When the cesium potassium gold sulfide Cs2K4Au3S2 in Immm is calculated with a sum over the Fermi surface (r2SCAN on LDA's structure, without spin-orbit coupling), the transport spin polarisation Pt (negative for minority spin) is 0.0 %.
When CsMg2SbH2 in P-3m1 is calculated with r2SCAN+rVV10, the volume is 26.5 Å³ per atom.
When rock-salt NbC in Fm-3m is calculated with phonons alone in PBEsol, at 300 K, the electron MFP at room temperature is 4.2 nm.
When Tl8B2Se6BrCl in Cm is calculated with DFT (r2SCAN), the density is 6.84 g/cc.
We ran DFT (r2SCAN) on LaTc2P2 in I4/mmm and found that its formation energy is -1.02 eV/atom.
When LiSr2MgRh in P21/m is calculated with DFT (r2SCAN), the net magnetic moment μ is 0.00 μB/atom.
We ran derived from a calculation of effective masses (r2SCAN on HSE06+D3's structure, without spin-orbit coupling) on TlOCl in Pmmn and found that its electron effective mass averaged in the layer plane from r2SCAN is 0.25 m_e.
We ran r2SCAN, of the electrons alone, at long wavelengths on HgAsO3 in P-31m and found that its linear birefringence is 0.313 and its index of refraction is 2.040.